Calculated properties

| Compound | Case | Method | Remark | Reaction energy (each species adsorbed separately) [eV] |
|---|---|---|---|---|
| CH₃CH* → CH₃* + CH* on the Al/Cu-terminated η2-CuAl(001) surface, indexed with b < c < a | - | RPBE//rev-vdW-DF2 | not checked against measurements | 0.00 |
| HCOOH(ads) → HCO(ads) + OH(ads) on Cp-precovered Rh(111) (1.9 (Cp) per nm²) | surface cell area 1.57 nm² | rev-vdW-DF2 | not checked against measurements; an adsorbed state may be short-lived | -0.17 |
| Ni(cyclo[CCHCHCHCH])(CH₂CHCH₂)* → Ni(CH₂CHCH₂)* + cyclo[CCHCHCHCH]* on Al-terminated NiAl(100) | - | rev-vdW-DF2 | this method puts whole depositions too far uphill; an adsorbate's ring lies on the surface, and has nearly left its metal | -0.47 |
| reaction Al(N(CH3)2)2(MeCp)* → Al(N(CH3)2)(MeCp)* + N(CH3)2* on Al-terminated D023-ZrAl3(110) | - | RPBE//rev-vdW-DF2 | this method puts whole depositions too far uphill | -0.97 |
| reaction Si₂H₆* → SiH₃SiH₂* + H* on Ir(211) precovered with 1.6 hfac per nm² | 1.82 nm² cell, hfac: hexafluoroacetylacetonate | RPBE//rev-vdW-DF2 | not checked against measurements; it may split as it lands; a bond is so stretched that an adsorbate may be little more than its pieces | -2.31 |